DFT results

Task: estimate the r2SCAN meta-GGA result for Mg2Te3O8 (space group C2/c).
Answer: bulk modulus 50 GPa

Task: estimate the r2SCAN meta-GGA result for Zr5Ge3O16 (space group C2).
Answer: net moment 0.00 μB/atom

Task: estimate the r2SCAN meta-GGA result for CaGeWO6 (space group Pna2_1).
Answer: density 6.40 g/cm³, energy above competing phases 64 meV/atom and cohesive energy 5.90 eV/atom

Q: What does DFT (PBEsol) give for Ti2Pd2In (space group P4/mbm)?
A: The bulk modulus is 148 GPa.

Task: estimate the r²SCAN+rVV10 result for K4YSb3Te8 (space group R-3m).
Answer: shear modulus 20 GPa and Young's modulus 49 GPa

Q: What does r2SCAN meta-GGA give for V(O)⁰ in Ca2GaNbO6 (space group P2_1/c)?
A: The change of the net moment by a vacancy is 0.00 μB.

Task: estimate the r2SCAN meta-GGA result for 2H-copper scandium oxide.
Answer: calculated band gap 2.57 eV
In the lab, CuScO2 (phase not stated) shows an optical gap of 3.3 eV.

Q: What does r2SCAN meta-GGA give for La6Pd7Se3 (space group P4/mmm)?
A: The bulk modulus is 83 GPa.

Q: What does r2SCAN meta-GGA give for LiMg7B16 (space group P6/mmm)?
A: The density is 2.56 g/cm³, the energy above competing phases is 28 meV/atom, the cohesive energy is 4.86 eV/atom and the states at Fermi level is 0.21 per eV per atom.

Task: estimate the r²SCAN+rVV10 result for Rb5Ba4Ta4O16 (space group Cmmm).
Answer: net moment 0.00 μB/atom

Q: What does HSE06 hybrid DFT give for Cd2TiSn2O8 (space group C2/m)?
A: The calculated band gap is 3.42 eV.

Task: estimate the r²SCAN+rVV10 result for Bi8W7Se12S14 (space group P3).
Answer: density 7.14 g/cm³, energy above competing phases 16 meV/atom and cohesive energy 4.42 eV/atom

Q: What does r²SCANh give for Ag2CdSnTe2Se2 (space group Fmm2)?
A: The net moment is 0.00 μB/atom.

Task: estimate the HSE06+D3 result for Ba2Sr2Cu2MgScO5TeSeF (space group P4/nmm).
Answer: calculated least direct gap 2.46 eV, calculated band gap with spin-orbit coupling 2.29 eV and energy above competing phases 45 meV/atom

Task: estimate the HSE06 hybrid DFT result for La5Al3Ti3O18 (space group P3).
Answer: energy of formation -3.40 eV/atom

Q: What does r2SCAN meta-GGA give for MnPaU3N8 (space group I4mm)?
A: The largest atomic moment is 2.45 μB and the magnetisation is 0.07 T.

Q: What does r²SCAN+rVV10 give for TeSe3 (space group P3_121)?
A: The energy of formation is -0.01 eV/atom.

Task: estimate the DFT (PBEsol) result for Zn3Re4Si5O6N10 (space group Pm).
Answer: energy of formation -1.11 eV/atom

Task: estimate the r2SCAN meta-GGA result for La7Ni16 (space group I-42m).
Answer: calculated band gap 0.00 eV

Task: estimate the HSE06 hybrid DFT result for Sn2TeI2 (space group P2_1/m).
Answer: calculated band gap 1.50 eV

Task: estimate the r2SCAN meta-GGA result for a neutral N vacancy in Ti2N (space group Fd-3m) (N-rich).
Answer: defect formation energy 4.15 eV

Q: What does HSEsol give for Na8Mg9Al6SiP16 (space group P1)?
A: The volume is 20.4 Å³/atom.

Q: What does r2SCAN meta-GGA give for LaCuS2 (space group P2_1/c)?
A: The shear modulus is 39 GPa and the Young's modulus is 99 GPa.

Task: estimate the the study of doping limits (r²SCAN, against HSE06's band edges) result for ordered Sc0.5In0.5N (space group R-3m).
Answer: p-type doping limit above the valence-band top 0.38 eV, n-type doping limit below the conduction-band bottom 0.96 eV and higher doping limit 0.96 eV